crystal & symmetry & case & functional & remark & result & experiment \\
\hline
SnPb$_{5}$S$_{5}$Te & P3m1 & point defect $\mathrm{Al_{Sn}}$, 1 of 4 replaced & HSE & - & computed gap between filled and empty levels 0.000 eV & - \\
scheelite VEuO$_{4}$ & - & - & GGA-PBEsol & - & largest spin moment on one atom 6.065 μB & - \\
(110)-oriented Ni$_{4}$IrSc$_{5}$ surface & P4/mmm & d$_{slab}$ = 4.4 Å & vdW-DF2 & doubtful & density of states within about 0.2 eV of the Fermi level 0.811 states/eV per atom & - \\
Ga$_{2}$CoIr & P4/mmm & point defect $\mathrm{Al_{Co}}$, 1 of 8 replaced & PET-OMat-S (machine-learned potential) & - & substitution energy 1.27 eV & - \\
GaSiO3 & P-31m & (11-20) surface, 9.4 Å film & GGA-PBEsol & - & electron affinity 4.15 eV & - \\
HgSe & Pnma & - & r2SCAN+D3(BJ) & - & energy of formation -0.20 eV per atom & HgSe (F-43m): formation enthalpy -59.5 kJ/mol (298 K) \\
Ge5Si2C & Cmm2 & neutral Ge vacancy (site 3 of 3), 32-atom cell, from the pure elements & r2SCAN+SOC & doubtful: it includes the strain energy of another functional's geometry & defect formation energy 1.93 eV & - \\
(100)-oriented Ga$_{2}$PtIrBa surface & P4/nmm & d$_{slab}$ = 10.9 Å & r²SCAN & - & work function 3.42 eV & - \\
CdGa2GeN4 & I-42m & - & GGA-PBEsol & - & bulk modulus 174 GPa & - \\
Al$_{2}$PtCo & P2$_{1}$ & - & PET-OMat-S (machine-learned potential) & - & bulk modulus 165 GPa & - \\
B2 AlCo & - & - & rSCAN & - & density of states within about 0.4 eV of the Fermi level 0.464 states/eV per atom & - \\
HgZn$_{2}$Co$_{3}$Zr$_{3}$ & Amm2 & - & LDA & - & net moment 0.00 μB per atom & - \\
Al$_{3}$LaO$_{6}$ & C2/c & - & HSE & - & lattice constant a 10.82 Å; lattice constant b 8.894 Å; lattice constant c 6.216 Å; density 4.012 g/cm³; mean distance to the nearest neighbour 1.804 Å; β of the conventional cell 119.1 ° & - \\
Zn$_{3}$MgSe$_{3}$Te & P3m1 & point defect $\mathrm{Bi_{Te}}$, 1 of 4 replaced & r²SCAN & doubtful: the moment doesn't fit the electron count, so bands are partly filled on this k-mesh & net spin moment of the cell 0.556 μB; largest spin moment on one atom 0.138 μB & - \\
Ag$_{2}$BaGe$_{2}$ & I4/mmm & - & OFR2 & - & computed band gap 0.00 eV & - \\
TiZr$_{2}$Te$_{6}$ & - & neutral point defect $\mathrm{V_{Te}}$ (next to 2 Ti and 1 Zr) in a sheet, cell size N$_{atoms}$ = 27 & GGA-PBEsol & - & density of states within about 0.4 eV of the Fermi level 0.530 states/eV per atom & - \\
(101)-oriented AlCr$_{4}$Nb$_{5}$ surface & P4/mmm & d$_{slab}$ = 12.2 Å & HISS & - & work function 4.04 eV & - \\
ordered Ni$_{3}$In$_{0.5}$Ga$_{0.5}$ & P4/mmm & neutral point defect $\mathrm{In_{Ni}}$ (next to 4 In and 8 Ni), cell size N$_{atoms}$ = 32 & GGA-PBEsol & - & density of states within about 0.4 eV of the Fermi level 0.971 states/eV per atom; spin polarisation near the Fermi level -17.89 %; largest spin moment on one atom 0.261 μB & - \\
(11$\bar{2}$0)-oriented InZnCsCl$_{6}$ surface & P312 & d$_{slab}$ = 9.7 Å & HSEsol & - & ionization potential 8.28 eV & - \\
PtSSe & P3m1 & neutral point defect $\mathrm{S_{Se}}$ (site 1 of 3), 36-atom simulation cell, with respect to the elemental phases & r2SCAN+rVV10 & - & defect formation energy -0.14 eV & - \\
Pt$_{5}$ScSi & P4/mmm & - & r²SCAN & - & lattice constant a 3.951 Å; lattice constant c 7.013 Å; density 15.90 g/cm³; mean distance to the nearest neighbour 2.553 Å; mean distance from Si to its 8 nearest neighbours 2.457 Å & - \\
Mo4GaS8 & F-43m & Se substituting for S (3-fold site), 12.5% Se & r²SCAN & - & lattice constant a 9.823 Å; mean distance from the doped site to its 3 nearest neighbours 2.456 Å; change in volume per atom 1.264 % & - \\
(001)-oriented RhIrLa$_{2}$B$_{2}$N$_{2}$ surface & P$\bar{4}$m2 & d$_{slab}$ = 7.5 Å & GGA-PBEsol & - & surface energy 1.05 J/m² & - \\
CeSi$_{2}$ & I4$_{1}$/amd & point defect $\mathrm{Al_{Si}}$, 1 of 20 replaced & r²SCAN & - & density of states within about 0.4 eV of the Fermi level 2.011 states/eV per atom & - \\